Computed values

adsorbate-free InP(110), reaction N2H4 → NHNH2* + H* (dissociative adsorption), cell cross-section 1.47 nm² parallel to the surface by r²SCAN+rVV10 → length of the newly formed H-P bond in the product 1.42 angstrom, length of the newly formed N-In bond in the product 2.17 angstrom